Simulation summary

Calculations on Ag3In2 in P-3m1 with GGA-PBEsol yield a formation energy per atom of -0.02 eV/atom.

Calculations on CIN in R3m with HSE06+D3 yield a unit-cell parameter a of 7.069 Å, a cell length c of 5.861 Å, a ρ_calc of 3.004 g/cc, a mean nearest-neighbour distance of 1.439 Å, a shortest center-to-vertex distance in the I coordination polyhedron of 2.002 Å and a maximum distance from I to its first-shell neighbors of 2.002 Å. Experimentally, it has a = 6.87, c = 6.02 Å (hexagonal).

With WC, we obtain for PdCu4 in P42/m (+2.4% biaxial strain parallel to (001)) a mean density of states in a window of roughly ±0.4 eV centred on EF of 0.312 states/eV per atom.

With GGA-PBEsol, we obtain for Cu2O in P42/mnm a ρ_calc of 7.140 g/cc, a mean nearest-neighbour distance of 1.918 Å, a unit-cell parameter a of 4.921 Å, a cell length c of 2.749 Å and an average nearest-neighbor distance at the 3-coordinate Cu site of 2.026 Å. Experimentally, Cu2O (cubic, Pn-3m) has a density of 6 g/cm³.

Calculations on NaSnSb in P63mc with HSE06 hybrid DFT yield a theoretical minimum direct band gap of 0.621 eV.

Calculations on ordered CdHf0.5Ti0.5O3 in R3 (+3% strain along the [0001] axis, no transverse cell relaxation) with PET-OMat-S (machine-learned potential) yield an E_strained − E_unstrained of 6.255 meV per atom and a longitudinal stress in uniaxial tension (+) or compression (−) of 5.062 GPa.

With HISS, we obtain for Co4PtSi5 in P4/m (remark: doubtful) an average volume per atom of 11.0 Å3/atom.

Calculations on CaSeF6 in C2/m with r2SCAN meta-GGA yield a ρ_calc of 2.900 g/cc, a unit-cell parameter a of 9.717 Å, a cell length b of 5.938 Å, a cell length c of 5.627 Å and an angle between the a and c axes of the conventional cell of 124.7 °.

With GGA-PBEsol, we obtain for CrSO4 in C2/c a bulk modulus B of 18 GPa.

With GGA-PBEsol, we obtain for Mg5PrY2 in I4/mmm (at a pressure of 4.5 GPa) a mean density of states in a window of roughly ±0.2 eV centred on EF of 1.194 states/eV per atom, a spin polarization P close to the Fermi level of 32.98 % and a maximum local spin moment of 2.053 Bohr magnetons.

With r2SCAN meta-GGA, we obtain for cubic Mn3B7O13Br boracite (uud state) a magnetic moment of 0.21 Bohr magnetons per atom.

Calculations on MnFeCu2Te4 in P-42m with GGA-PBEsol yield a magnetic moment of 0.00 Bohr magnetons per atom.

Calculations on Mn4CoIr7Al4 in P-43m with TM yield a magnetic moment of 1.00 Bohr magnetons per atom.

With r2SCAN meta-GGA, we obtain for NbCo2Pt in P4/mmm a polycrystalline longitudinal elastic wave velocity vl of 5.802 km/s, a transverse wave speed cT in a polycrystalline solid of 3.299 km/s and a Debye temperature from elastic wave velocities of 462.2 K.

Calculations on TlMgBiI6 in P312 with HSE06 hybrid DFT yield a theoretical minimum direct band gap of 3.414 eV and a mh* (harmonic average over directions) of 2.848 m_e.

With r2SCAN meta-GGA, we obtain for LiBGeS4 in C2 (remark: doubtful) a mh* (harmonic average over directions) of 0.835 m_e.